Computed values

tmeda adsorbed on Si-terminated CoSi2(111) (tmeda: tetramethylethylenediamine) was studied in rev-vdW-DF2, where its shortest N-Si distance (adsorbate N, surface Si) equals 2.14 Å, its largest C-N bond length inside the adsorbate equals 1.50 Å and its d(C–C) in the adsorbate equals 1.52 Å. SiH2(NHtBu)2 adsorbed on bare Si(100), with buckled dimers (p(2×2)) (non-dissociative adsorption, θ = 0.42 nm⁻²) was studied in r2SCAN+rVV10 (remark: at best metastable, as a reacted form is lower in r2SCAN+rVV10), where its shortest adsorbate–surface N–Si distance equals 1.96 Å, its maximum adsorption-induced Si–N bond length change equals 0.152 Å, its maximum adsorption-induced C–N bond length change equals 0.081 Å and its maximum adsorption-induced N–H bond length change equals 0.023 Å. Within rev-vdW-DF2, CH$_3$CH(CH$_3$)NH(ads) on NiSi$_2$(111) with Si termination is found to have a shortest N-Si distance (adsorbate N, surface Si) of 1.72 Å, a d(C–C) in the adsorbate of 1.53 Å and a C–N bond distance in the adsorbate of 1.47 Å. Within r2SCAN+rVV10, BuNH2 adsorbed on amorphous SiO2 with 4.1 F per nm² (non-dissociative adsorption, θ = 0.69 nm⁻²) (remark: distant slab atoms move, so it may depend on the cell's size; one small patch, and a learned potential made the glass; the surface is metastable, as it has a lower form) is found to have a shortest adsorbate–surface N–Si distance of 1.91 Å, a maximum adsorption-induced C–N bond length change of 0.035 Å and a largest-magnitude change in C-C bond length on adsorption (signed) of -0.010 Å. Within rev-vdW-DF2, iPr-dad adsorbed on Ni/Si-terminated NiSi(111) (iPr-dad: 1,4-diisopropyl-1,4-diazabutadiene) (remark: the surface itself rearranges) is found to have a shortest N-Si distance (adsorbate N, surface Si) of 1.76 Å, a shortest C-Si distance (adsorbate C, surface Si) of 1.94 Å, a shortest N-Ni distance (adsorbate N, surface Ni) of 2.16 Å, a max. C-C bond length (adsorbate) of 1.56 Å and a largest C-N bond length inside the adsorbate of 1.51 Å. N$_2$ bound to the silicon-terminated (10$\bar{1}$1) face of hexagonal-phase MoSi$_2$ was studied in rev-vdW-DF2 (remark: the surface itself rearranges), where its shortest N-Si distance (adsorbate N, surface Si) equals 2.06 Å, its shortest N-Mo distance (adsorbate N, surface Mo) equals 1.97 Å and its d(N–N) in the adsorbate equals 1.16 Å. surface-bound SiN on PtSi (011) in the b < a < c axis setting, Si-terminated was studied in rev-vdW-DF2, where its shortest N-Si distance (adsorbate N, surface Si) equals 1.70 Å, its shortest Si-Pt distance (adsorbate Si, surface Pt) equals 2.43 Å, its shortest Si_ads–Si_surf distance equals 2.60 Å and its N–Si bond distance in the adsorbate equals 1.67 Å. Within rev-vdW-DF2, N(CH$_3$)$_2$* on Si-terminated t-WSi$_2$(112) is found to have a shortest N-Si distance (adsorbate N, surface Si) of 1.73 Å, a largest C-H bond length inside the adsorbate of 1.11 Å and a largest C-N bond length inside the adsorbate of 1.46 Å. Within rev-vdW-DF2, NH2 adsorbed on Si-terminated TaSi2(10-12) is found to have a shortest N-Si distance (adsorbate N, surface Si) of 1.82 Å, a shortest N-Ta distance (adsorbate N, surface Ta) of 2.30 Å and a N–H bond distance in the adsorbate of 1.02 Å.